First-principles data

Sc<sub>2</sub>InBN<sub>4</sub> (space group R3m) | r²SCAN | hole mass (harmonic mean over directions): 0.610 m_e